DFT results

1. wurtzite ZnO (0001) slab model (space group P63mc, 7 cation layers, no substrate), 2×2 cell, with 2 × (OH⁻ added on the positive face and H⁺ added on the negative face) per 36 Å² cell: r²SCAN+rVV10 (remark: not checked against measurements) polar displacement at the film centre normalised to bulk, projected on the bulk polarisation direction 103 %, modulus of the in-plane polar displacement u_IP (cations relative to anions, slab centre) 0.001 Å, polar shift of the cation sublattice against the anion sublattice at the slab center, toward the positive face 0.641 Å